Formula  Theory  Remark  Result
C2221 Y3TaO7 (100)/P21/m HfSe3 (001) interface  r2SCAN+rVV10  -  work of separation 0.355 J m⁻²; shortest film–substrate distance 3.03 Å; interfacial dipole -0.00292 eV
Pnma SnS (100)/F-43m CdS (110) interface  r2SCAN+rVV10  -  work of separation 0.292 J m⁻²; shortest film–substrate distance 2.79 Å; interfacial dipole -0.385 eV
F-43m InP (110)/Cmc21 BaZnF4 (010) interface  r2SCAN+rVV10  -  work of separation 0.701 J m⁻²; shortest film–substrate distance 2.33 Å; interfacial dipole 1.09 eV
Im-3m W (100)/Fm-3m SrO (100) interface  r2SCAN+rVV10  this method failed a lab check: work of separation  work of separation 1.47 J m⁻²
Fm-3m LiF (100)/P4mm PbTiO3 (100) interface  r2SCAN+rVV10  -  work of separation 1.33 J m⁻²; shortest film–substrate distance 2.08 Å; interfacial dipole -0.606 eV
Fm-3m Li2S (110)/I-42d CuInSe2 (110) interface  r2SCAN+rVV10  -  work of separation 1.02 J m⁻²; shortest film–substrate distance 2.31 Å; interfacial dipole -1.17 eV
Fm-3m PbSe(100) on Cmcm InI(010)  r2SCAN+rVV10  -  work of separation 0.395 J m⁻²; shortest film–substrate distance 3.39 Å; interfacial dipole -0.0658 eV
P-6m2 WC (10-11)/P-6m2 ZrTe (10-11) interface, coincidence cell 2  r2SCAN+rVV10  -  work of separation 3.07 J m⁻²; shortest film–substrate distance 2.35 Å; contact potential difference 0.479 eV
P-3m1 PdTe2(0001) on Fm-3m MgO(100)  r2SCAN+rVV10  this method failed a lab check: work of separation  work of separation 0.373 J m⁻²
F-43m ZnS (110)/I4/mmm Sr2ZnN2 (001) interface, coincidence cell 2  r2SCAN+rVV10  -  work of separation 0.670 J m⁻²; shortest film–substrate distance 1.93 Å; interfacial dipole 1.99 eV
P21/c HfO2 (111)/R-3m LaCuO2 (01-12) interface  r2SCAN+rVV10  -  work of separation 1.47 J m⁻²; shortest film–substrate distance 2.06 Å; interfacial dipole 1.68 eV
R-3m PtCoO2 (0001)/P-3m1 Ta2C (0001) interface, coincidence cell 4  r2SCAN+rVV10  -  work of separation 7.68 J m⁻²; shortest film–substrate distance 2.43 Å; contact potential difference 0.513 eV
Fd-3m Si(100) on P42/nmc ZrO2(100)  r2SCAN+rVV10  -  work of separation 1.62 J m⁻²; shortest film–substrate distance 1.70 Å; interfacial dipole 2.44 eV
R-3m PtCoO2 (01-12)/P42/mnm SnO2 (110) interface, coincidence cell 3  r2SCAN+rVV10  this method failed a lab check: work of separation  work of separation 1.35 J m⁻²
Fm-3m CaO(100) on F-43m ZnS(100)  r2SCAN+rVV10  -  work of separation 0.909 J m⁻²; shortest film–substrate distance 1.96 Å; interfacial dipole -2.23 eV
Fm-3m HoTe(100) on Pm-3m BaZrO3(100), fit 2  r2SCAN+rVV10  this method failed a lab check: work of separation  work of separation 0.577 J m⁻²